[r²SCAN+rVV10] Y2CoNi4Ge3 in P-4m2, substitutional aluminum impurity at the germanium site (5-fold site), on 1 of 9 sublattice sites: density of states within about 0.4 eV of the Fermi level = 0.605 states/eV per atom, spin polarisation near the Fermi level = -16.59 %, net spin moment of the cell = 8.963 μB, largest spin moment on one atom = 1.982 μB
[PBEsol] VTa3NbC5 in R3m, neutral vanadium on the niobium site, supercell size: 40 atoms: density of states within about 0.4 eV of the Fermi level = 0.385 states/eV per atom
[PBEsol] ScZr2Fe in Pnma, substitutional tungsten impurity at the scandium site, W doping level: 25%: density of states within about 0.4 eV of the Fermi level = 1.127 states/eV per atom
[LAK] Ca3Ni7Ge2 in R-3m: density of states within about 0.4 eV of the Fermi level = 0.558 states/eV per atom